crystal  system  method  remark  fixed-geometry -1 → -2 level above the valence-band edge of 4H-SiC [eV]  lattice relaxation energy following the vertical -1 → -2 transition [eV]  fixed-geometry -2 → -1 level above the valence-band edge of 4H-SiC [eV]  lattice relaxation energy following the vertical -2 → -1 transition [eV]  configuration-coordinate difference ΔQ between the -1 and -2 charge states [amu^½ Å]
missing C atom near the interface of SiO2 on the polar faces of 4H-SiC  0.6 Å into the 4H-SiC from interface 2, the C face, (000-1), of 4H-SiC against SiO2, at a site bonded to 4 Si  HSE06 hybrid DFT  one site in one model; one charge is only metastable; this method missed its lab check; includes rebonding  3.89  0.71  2.49  0.69  2.8